Relaxed structures from a DFT study of the P vacancy at the In core of the Lomer edge dislocation in InP (F-43m)

They can include metastable forms and reference structures, such as a clean host or a free molecule. Learned potentials proposed many of the starting structures, and made any amorphous part.

The defect in the dipole's cell (In280P279, net moment 0.4 μB), relaxed in r2SCAN:
559
Lattice="20.6708 -20.9767 -2.0937 20.6722 20.9767 2.0832 0 0 16.707" pbc="T T T"
P 10.961 -5.482 -0.056
P 6.99 -5.377 -0.064
In 20.712 -18.765 -0.008
P 22.874 -17.265 -0.012
P 18.741 -17.207 -0.008
In 21.262 -12.771 -0.006
In 25.398 -12.8 -0.007
In 17.2 -12.645 -0.005
In 13.129 -12.458 -0.006
P 23.346 -11.261 -0.007
P 27.553 -11.345 -0.008
P 19.277 -11.203 -0.006
P 11.02 -11.105 -0.005
P 15.222 -11.096 -0.006
In 8.944 -6.941 0.03
In 13.036 -6.877 -0.034
In 17.169 -6.832 -0.007
In 21.185 -6.737 -0.008
In 25.351 -6.73 -0.007
In 29.587 -6.649 -0.008
In 33.81 -6.648 -0.009
P 15.082 -5.435 -0.002
P 19.1 -5.224 -0.009
P 23.221 -5.223 -0.008
P 27.411 -5.175 -0.007
P 35.987 -5.173 -0.01
P 31.698 -5.066 -0.008
In 12.467 -1.302 -0.025
In 5.725 -0.869 0.001
In 1.586 -0.771 -0.003
In 16.315 -0.843 0
In 20.466 -0.768 -0.005
In 24.679 -0.737 -0.006
In 28.958 -0.653 -0.009
In 34.437 -0.652 -0.01
In 38.717 -0.736 -0.012
In 9.735 -1.098 0.205
P 20.236 -20.204 2.083
In 23.128 -15.787 2.078
In 19.007 -15.741 2.081
P 25.286 -14.318 2.077
P 21.117 -14.249 2.08
P 17.116 -14.082 2.082
In 19.286 -9.754 2.082
In 23.361 -9.757 2.082
In 27.548 -9.793 2.081
In 11.026 -9.708 2.085
In 15.192 -9.678 2.072
P 8.92 -8.351 2.1
P 13.095 -8.295 2.059
P 17.257 -8.252 2.081
P 25.447 -8.253 2.08
P 21.304 -8.219 2.08
P 29.62 -8.208 2.08
In 10.993 -4.16 2.081
In 7.034 -4.041 2.069
In 14.973 -4.02 2.086
In 18.889 -3.767 2.084
In 23.009 -3.739 2.082
In 27.261 -3.66 2.082
In 36.128 -3.659 2.079
In 31.696 -3.511 2.08
P 9.049 -2.59 2.117
P 12.941 -2.599 2.102
P 5.251 -2.282 2.094
P 16.775 -2.279 2.086
P 20.869 -2.221 2.083
P 25.038 -2.208 2.082
P 38.35 -2.206 2.077
P 29.36 -2.115 2.08
P 34.029 -2.114 2.079
In 8.518 2.016 2.097
In 13.529 2.008 2.09
In 4.223 2.173 2.085
In 17.827 2.184 2.085
In 22.007 2.211 2.083
In 26.095 2.247 2.081
In 37.298 2.248 2.077
In 29.919 2.749 2.081
In 33.473 2.749 2.078
P 11.021 3.214 2.086
P 6.473 3.604 2.075
P 15.574 3.607 2.08
P 19.85 3.717 2.083
P 23.979 3.767 2.082
P 27.81 4.063 2.082
P 35.582 4.063 2.078
P 31.696 4.463 2.08
In 8.947 8.023 2.088
In 13.103 8.021 2.087
In 17.323 8.177 2.084
In 21.458 8.208 2.083
In 25.51 8.321 2.081
In 29.585 8.515 2.082
P 11.025 9.612 2.086
P 15.168 9.631 2.085
P 19.374 9.718 2.083
P 23.443 9.778 2.081
P 27.487 9.868 2.079
In 17.377 14.25 2.082
In 21.545 14.246 2.076
In 25.582 14.18 2.054
P 19.509 15.759 2.079
P 23.632 15.762 2.073
P 25.47 12.747 4.146
In 20.704 -18.759 4.172
P 22.864 -17.257 4.171
P 18.734 -17.2 4.173
In 21.263 -12.773 4.17
In 25.4 -12.808 4.169
In 17.199 -12.642 4.167
In 13.134 -12.459 4.173
P 23.349 -11.265 4.169
P 27.552 -11.348 4.169
P 19.279 -11.203 4.17
P 11.024 -11.106 4.175
P 15.222 -11.088 4.162
In 8.945 -6.934 4.177
In 13.087 -6.924 4.17
In 17.184 -6.834 4.171
In 21.199 -6.743 4.17
In 25.358 -6.733 4.17
In 29.587 -6.651 4.169
In 33.802 -6.651 4.168
P 11.012 -5.546 4.177
P 6.937 -5.437 4.171
P 15.102 -5.436 4.173
P 19.12 -5.23 4.172
P 23.232 -5.226 4.17
P 27.414 -5.176 4.17
P 35.974 -5.175 4.167
P 31.694 -5.066 4.169
In 9.656 -1.206 4.201
In 12.393 -1.216 4.185
In 1.568 -0.765 4.177
In 5.72 -0.848 4.179
In 16.323 -0.845 4.176
In 20.474 -0.767 4.172
In 24.684 -0.736 4.171
In 28.96 -0.652 4.169
In 34.43 -0.651 4.168
In 38.705 -0.735 4.166
P 7.932 0.622 4.178
P 14.108 0.619 4.175
P 3.758 0.739 4.177
P 18.287 0.74 4.173
P 22.479 0.768 4.171
P 26.692 0.83 4.17
P 36.698 0.833 4.167
P 30.578 1.371 4.17
P 32.812 1.37 4.168
In 11.024 4.816 4.178
In 6.664 5.105 4.172
In 15.388 5.106 4.171
In 19.592 5.194 4.171
In 23.708 5.231 4.17
In 27.697 5.496 4.17
In 35.692 5.498 4.165
In 31.696 5.816 4.169
P 8.924 6.448 4.173
P 13.125 6.447 4.173
P 17.434 6.663 4.171
P 21.604 6.731 4.17
P 25.598 6.889 4.169
P 29.59 7.125 4.17
P 33.8 7.129 4.167
In 11.026 11.177 4.175
In 15.174 11.184 4.173
In 19.362 11.224 4.169
In 23.441 11.238 4.16
In 27.492 11.265 4.17
P 17.275 12.726 4.17
P 13.102 12.77 4.173
P 21.418 12.764 4.165
In 19.706 17.239 4.173
In 23.814 17.208 4.174
P 21.841 18.759 4.172
P 23.442 9.784 6.25
P 20.236 -20.205 6.26
In 23.127 -15.785 6.262
In 19.004 -15.735 6.262
P 25.286 -14.317 6.262
P 21.116 -14.247 6.261
P 17.113 -14.073 6.261
In 19.292 -9.756 6.259
In 23.365 -9.76 6.258
In 27.549 -9.795 6.257
In 11.022 -9.703 6.262
In 15.213 -9.699 6.261
P 8.918 -8.338 6.262
P 13.116 -8.325 6.261
P 17.264 -8.255 6.26
P 25.45 -8.255 6.258
P 21.311 -8.222 6.259
P 29.62 -8.208 6.257
In 11.019 -4.135 6.262
In 7.053 -4.02 6.262
In 14.982 -4.019 6.261
In 18.898 -3.767 6.26
In 23.014 -3.74 6.259
In 27.263 -3.661 6.258
In 36.124 -3.661 6.256
In 31.695 -3.511 6.257
P 9.068 -2.586 6.262
P 12.967 -2.584 6.263
P 5.252 -2.281 6.264
P 16.787 -2.281 6.261
P 20.876 -2.221 6.26
P 25.041 -2.208 6.259
P 38.345 -2.206 6.255
P 29.361 -2.115 6.257
P 34.027 -2.115 6.256
In 8.511 2.024 6.264
In 13.538 2.017 6.263
In 4.215 2.186 6.265
In 17.833 2.187 6.261
In 22.01 2.213 6.26
In 26.096 2.249 6.259
In 37.294 2.251 6.255
In 29.918 2.751 6.259
In 33.472 2.751 6.256
P 11.024 3.214 6.263
P 6.464 3.615 6.264
P 15.583 3.614 6.262
P 19.854 3.721 6.262
P 23.98 3.769 6.259
P 27.81 4.065 6.259
P 35.58 4.066 6.255
P 31.695 4.465 6.258
In 8.945 8.018 6.262
In 13.103 8.017 6.262
In 17.321 8.174 6.26
In 21.458 8.211 6.256
In 25.504 8.32 6.259
In 29.585 8.519 6.256
P 11.024 9.609 6.262
P 15.166 9.63 6.261
P 19.371 9.717 6.257
P 27.482 9.866 6.259
In 25.53 14.139 6.254
In 17.359 14.243 6.261
In 21.515 14.233 6.26
P 23.594 15.744 6.26
P 19.483 15.752 6.26
In 20.711 -18.764 8.35
P 18.74 -17.205 8.349
In 21.262 -12.769 8.349
In 25.398 -12.8 8.347
In 13.134 -12.458 8.35
P 23.347 -11.26 8.349
P 27.552 -11.345 8.347
P 11.024 -11.106 8.349
In 8.945 -6.934 8.347
In 17.184 -6.834 8.35
In 21.199 -6.743 8.348
In 25.358 -6.733 8.346
In 29.587 -6.651 8.345
In 33.802 -6.651 8.345
P 11.011 -5.546 8.347
P 15.102 -5.436 8.35
P 19.119 -5.23 8.348
P 23.232 -5.226 8.348
P 27.414 -5.176 8.347
P 35.974 -5.175 8.344
P 31.694 -5.065 8.345
In 9.655 -1.208 8.325
In 12.392 -1.218 8.342
In 5.72 -0.848 8.349
In 16.322 -0.845 8.346
In 20.474 -0.767 8.348
In 24.683 -0.737 8.348
In 28.959 -0.652 8.346
In 34.431 -0.652 8.345
In 38.704 -0.735 8.343
P 14.107 0.618 8.349
P 18.287 0.74 8.349
P 22.479 0.768 8.348
P 26.692 0.83 8.347
P 36.698 0.833 8.344
P 30.578 1.37 8.346
P 32.812 1.37 8.344
In 11.024 4.817 8.347
In 23.706 5.232 8.348
In 27.697 5.499 8.348
In 35.695 5.498 8.345
In 31.695 5.818 8.346
P 21.606 6.738 8.349
P 25.596 6.888 8.348
P 29.59 7.129 8.346
P 33.802 7.128 8.345
In 11.024 11.176 8.35
In 15.168 11.181 8.35
In 19.351 11.218 8.348
In 23.422 11.219 8.347
In 27.493 11.269 8.346
P 17.266 12.722 8.349
P 25.448 12.721 8.346
P 21.405 12.754 8.348
In 19.7 17.238 8.349
In 23.813 17.208 8.347
P 21.837 18.757 8.348
P 22.874 -17.264 8.352
In 17.198 -12.64 8.353
P 19.277 -11.2 8.35
P 15.221 -11.087 8.36
In 13.087 -6.924 8.353
P 6.936 -5.438 8.352
In 1.568 -0.765 8.352
P 7.932 0.622 8.351
P 3.758 0.738 8.352
In 6.663 5.105 8.356
In 15.389 5.107 8.352
In 19.594 5.199 8.35
P 8.923 6.449 8.353
P 13.125 6.448 8.352
P 17.435 6.665 8.352
P 13.098 12.769 8.35
P 20.251 -20.212 10.44
In 23.129 -15.782 10.436
In 19.008 -15.739 10.437
P 25.286 -14.312 10.436
P 21.117 -14.247 10.437
P 17.116 -14.081 10.438
In 19.285 -9.753 10.439
In 23.36 -9.754 10.437
In 27.548 -9.792 10.435
In 11.026 -9.707 10.438
In 15.192 -9.677 10.45
P 8.92 -8.351 10.424
P 17.256 -8.251 10.441
P 25.447 -8.252 10.437
P 21.303 -8.217 10.439
P 29.62 -8.206 10.435
In 10.992 -4.159 10.443
In 14.973 -4.02 10.437
In 18.888 -3.767 10.436
In 23.008 -3.739 10.435
In 27.261 -3.66 10.435
In 36.128 -3.659 10.432
In 31.695 -3.511 10.434
P 9.049 -2.588 10.41
P 12.941 -2.599 10.426
P 5.252 -2.283 10.434
P 16.774 -2.279 10.436
P 20.868 -2.221 10.436
P 25.037 -2.208 10.436
P 38.35 -2.206 10.432
P 29.36 -2.115 10.435
P 34.029 -2.115 10.434
In 8.519 2.016 10.431
In 13.527 2.009 10.433
In 4.222 2.173 10.444
In 17.827 2.185 10.436
In 22.006 2.212 10.437
In 26.095 2.248 10.436
In 37.298 2.249 10.433
In 33.473 2.749 10.432
In 29.918 2.75 10.435
P 11.02 3.215 10.44
P 15.573 3.607 10.443
P 19.85 3.719 10.438
P 23.978 3.768 10.437
P 27.809 4.064 10.435
P 35.582 4.064 10.433
P 31.696 4.464 10.433
In 8.946 8.023 10.438
In 13.103 8.021 10.438
In 17.322 8.177 10.44
In 21.459 8.213 10.441
In 25.505 8.32 10.436
In 29.585 8.519 10.435
P 11.025 9.612 10.44
P 15.167 9.632 10.44
P 19.372 9.719 10.441
P 23.443 9.785 10.445
P 27.482 9.867 10.433
In 25.529 14.139 10.437
In 17.359 14.243 10.438
In 21.515 14.233 10.436
P 23.593 15.744 10.435
P 19.483 15.752 10.437
P 13.095 -8.295 10.464
In 7.036 -4.042 10.453
P 6.473 3.604 10.453
In 9.73 -1.102 12.331
In 20.713 -18.761 12.524
P 22.874 -17.26 12.524
P 18.741 -17.205 12.525
In 21.262 -12.77 12.525
In 25.398 -12.798 12.524
In 17.2 -12.645 12.525
In 13.129 -12.458 12.528
P 23.346 -11.259 12.525
P 27.553 -11.344 12.523
P 19.277 -11.202 12.526
P 11.02 -11.105 12.529
P 15.222 -11.095 12.528
In 8.944 -6.942 12.495
In 17.168 -6.831 12.53
In 21.185 -6.736 12.528
In 25.351 -6.73 12.525
In 29.587 -6.649 12.523
In 33.81 -6.648 12.523
P 15.082 -5.434 12.526
P 19.1 -5.223 12.53
P 23.221 -5.223 12.526
P 27.411 -5.174 12.524
P 35.987 -5.173 12.522
P 31.698 -5.066 12.522
In 5.725 -0.868 12.526
In 1.585 -0.77 12.532
In 16.312 -0.843 12.521
In 20.464 -0.768 12.524
In 24.678 -0.737 12.525
In 28.958 -0.653 12.524
In 34.437 -0.652 12.522
In 38.717 -0.736 12.521
P 14.081 0.611 12.533
P 3.776 0.728 12.539
P 18.276 0.738 12.527
P 22.471 0.765 12.526
P 26.688 0.828 12.524
P 36.707 0.829 12.522
P 30.579 1.369 12.523
P 32.813 1.368 12.521
In 11.023 4.825 12.523
In 6.664 5.115 12.532
In 15.387 5.11 12.526
In 19.591 5.196 12.526
In 23.708 5.232 12.525
In 27.696 5.497 12.524
In 35.692 5.499 12.521
In 31.696 5.816 12.522
P 8.924 6.454 12.529
P 13.125 6.451 12.527
P 17.434 6.665 12.528
P 21.604 6.731 12.526
P 25.598 6.889 12.525
P 29.59 7.126 12.521
P 33.8 7.129 12.522
In 11.026 11.179 12.528
In 15.174 11.185 12.529
In 19.362 11.225 12.529
In 23.441 11.239 12.535
In 27.492 11.265 12.522
P 17.275 12.726 12.53
P 25.47 12.747 12.546
P 13.102 12.771 12.528
P 21.418 12.765 12.532
In 19.706 17.238 12.524
In 23.815 17.208 12.521
P 21.841 18.759 12.524
In 13.037 -6.877 12.557
P 10.961 -5.484 12.579
P 6.99 -5.379 12.587
In 12.465 -1.305 12.554
P 7.93 0.604 12.558
P 20.252 -20.213 14.608
In 23.129 -15.782 14.612
In 19.008 -15.739 14.613
P 25.286 -14.312 14.611
P 21.117 -14.247 14.613
P 17.116 -14.081 14.613
In 19.286 -9.755 14.613
In 23.36 -9.755 14.613
In 27.548 -9.791 14.612
In 11.006 -9.699 14.615
In 15.2 -9.689 14.614
P 8.92 -8.315 14.616
P 13.099 -8.32 14.615
P 17.257 -8.254 14.614
P 25.446 -8.252 14.612
P 21.303 -8.218 14.613
P 29.62 -8.206 14.611
In 10.52 -3.982 14.614
In 14.851 -4.04 14.616
In 7.59 -3.897 14.613
In 18.819 -3.76 14.614
In 22.981 -3.736 14.613
In 27.253 -3.659 14.612
In 36.159 -3.658 14.609
In 31.702 -3.511 14.611
P 12.72 -2.72 14.618
P 5.568 -2.341 14.617
P 16.664 -2.295 14.614
P 20.821 -2.229 14.613
P 25.019 -2.211 14.613
P 38.404 -2.214 14.608
P 29.357 -2.117 14.611
P 34.049 -2.119 14.61
In 8.541 2.042 14.619
In 13.529 2.021 14.616
In 4.227 2.185 14.618
In 17.826 2.188 14.614
In 22.006 2.212 14.613
In 26.095 2.248 14.612
In 37.299 2.25 14.608
In 29.919 2.749 14.611
In 33.473 2.749 14.609
P 11.027 3.226 14.617
P 6.478 3.611 14.618
P 15.576 3.613 14.615
P 19.85 3.719 14.614
P 23.978 3.767 14.613
P 27.81 4.062 14.612
P 35.582 4.063 14.609
P 31.696 4.463 14.61
In 8.948 8.025 14.617
In 13.103 8.022 14.616
In 17.322 8.177 14.615
In 21.458 8.209 14.614
In 25.51 8.321 14.614
In 29.585 8.516 14.61
P 11.026 9.614 14.617
P 15.168 9.632 14.616
P 19.374 9.718 14.615
P 23.443 9.778 14.614
P 27.486 9.868 14.613
In 21.545 14.246 14.621
In 25.581 14.179 14.639
In 17.377 14.25 14.618
P 19.509 15.759 14.618
P 23.632 15.762 14.622
P 7.931 0.602 16.679
P 14.087 0.611 16.697
P 3.776 0.727 16.697
P 18.278 0.738 16.7
P 22.472 0.765 16.7
P 26.689 0.828 16.7
P 36.707 0.829 16.695
P 30.579 1.369 16.7
P 32.813 1.368 16.697
In 11.024 4.825 16.711
In 6.664 5.115 16.703
In 15.388 5.11 16.704
In 19.592 5.196 16.703
In 23.708 5.231 16.701
In 27.698 5.496 16.7
In 35.693 5.497 16.697
In 31.695 5.815 16.699
P 8.925 6.454 16.705
P 13.126 6.451 16.705
P 17.435 6.665 16.703
P 21.604 6.731 16.701
P 25.598 6.887 16.701
P 29.59 7.126 16.699
P 33.8 7.126 16.698
In 11.026 11.179 16.705
In 15.175 11.185 16.704
In 19.362 11.223 16.703
In 23.436 11.227 16.701
In 27.512 11.273 16.7
P 17.276 12.726 16.703
P 25.467 12.726 16.7
P 13.103 12.771 16.704
P 21.419 12.76 16.702
In 19.786 17.246 16.702
In 24.015 17.215 16.701
P 21.98 18.732 16.701
